Calculated properties

r²SCAN ΔSCF on r²SCAN+rVV10 geometries gives a surface As atom (bonded to H and 3 Ga; 0.4 Å below the adsorbate-free surface's top heavy atom) beside the adsorbed product of the step H2 → H* + H* (H2 dissociates at a bond to H) on clean (110)-oriented GaAs surface (surface coverage 0.74 nm⁻²) (remark: its lab check passed, but had no case like this; the product may have lower forms) an arsenic 3d5/2 core-electron binding energy shift (ΔCEBE) from the same level in the substrate of 0.69 eV, an initial-state contribution to the As 3d5/2 core-level shift relative to the substrate peak of 0.27 eV and a final-state contribution to the As 3d5/2 core-level shift relative to the substrate peak of 0.42 eV.